Calculated properties

r2SCAN run on PuTl3Rb2O6 [C2/m, #12] finished: magnetization = 0.048 T
r2SCAN run on CuNi12Cr3 [P4/mmm, #123] finished: magnetization = 0.30 T, degree of spin polarisation at the Fermi energy = 82 %
r2SCAN run on K2AgPdF6 [Fm-3m] finished: magnetization = 0.073 T, degree of spin polarisation at the Fermi energy = 100 %
r2SCAN run on PuMgAcO6 [P312, #149] finished: magnetization = 0.086 T
r2SCAN run on Hf2CaF11 [Ibam, #72] finished: magnetization = 0.056 T, degree of spin polarisation at the Fermi energy = -100 %
r2SCAN run on Au6MnHf [C2/m, #12] finished: magnetization = 0.37 T, degree of spin polarisation at the Fermi energy = -6 %
r2SCAN run on Au12CrMg3 [P4/mmm, #123] finished: magnetization = 0.19 T, degree of spin polarisation at the Fermi energy = 6 %
r2SCAN run on InZnNi6 [P4/mmm, #123] finished: magnetization = 0.29 T, degree of spin polarisation at the Fermi energy = -64 %